Computed values

According to PBEsol, GaB2PAs2 [P3m1] has a softest optical mode frequency at q = 0 (negative if unstable) of 75.54 cm^-1.